First-principles data

Zr2NiP (space group P21/m), neutral P vacancy, P-rich by DFT (r2SCAN) → formation energy before relaxation 4.95 eV, ΔM_tot 0.0 μ_B
tetragonal B2 Co5 P1 (space group I4/mcm), V_P⁰ defect, P-rich by DFT (r2SCAN) → formation energy before relaxation 2.50 eV, ΔM_tot -0.2 μ_B